Simulation summary

Formula & Symmetry & Theory & Volume [Å³ per atom] \\
\hline
Sr₃Ag₂Mg₂P₄ & P3̄m1, no. 164 & HSE06 hybrid DFT & 23.4 \\